DFT results

Fr2AlTe3O12 (R-3m) by HSE => calculated band gap 0.31 eV
InAl2SnS6 (No. 15) by r²SCAN => calculated band gap 0.00 eV
AgCuF4 (No. 15) by HSE => calculated band gap 1.18 eV
Ca3Pt2Ga9 (No. 71) by r²SCAN => calculated band gap 0.00 eV